Al$_{2}$PAs (#8), P = 3 GPa; PBEsol; calculated smallest direct gap: 1.549 eV